Compound, Symmetry, Method, Result
rhombohedral TlPt2O3, R-3m, hybrid DFT (HSE06), calculated minimum direct band gap 2.10 eV
monoclinic TlHgAu(CN)3, C2/m, r²SCAN+rVV10, volume per atom 18.6 Å³/atom